| compound | space group | case | method | remark | result |
|---|---|---|---|---|---|
| LiMgAs | F-43m | Ge on As's site | r2SCAN+rVV10, against HSE06's band edges | - | defect's acceptor level, above the valence-band top 0.73 eV; defect's deepest level, from the nearer band edge 0.73 eV; peak energy of the acceptor's emission 0.91 eV; defect's classical barrier to capture 0.72 eV |
| CuAlS2 | Pmc21 | Be on Al's site | r2SCAN+rVV10, against HSE06's band edges | - | defect's acceptor level, above the valence-band top 0.36 eV; defect's deepest level, from the nearer band edge 0.36 eV; defect's classical barrier to capture 11.78 eV |
| Sn₂TeI₂ | No. 166 | sodium on the tin site | a hydrogen-like model (on r2SCAN+rVV10's band mass) | a hydrogen-like estimate | defect's acceptor level, above the valence-band top 0.00 eV; defect's deepest level, from the nearer band edge 0.00 eV |
| La₂SiO₄Te | No. 57 | calcium on the lanthanum site | r2SCAN, against HSE06's band edges | - | defect's acceptor level, above the valence-band top 0.49 eV; defect's deepest level, from the nearer band edge 0.49 eV; defect's classical barrier to capture 1.19 eV |